ordered K₀.₅Rb₀.₅TaO₃ (C2/m) / DFT-PBEsol / alloy formation enthalpy from the C2/m parent compounds RbTaO₃ and KTaO₃: -2.103 meV per atom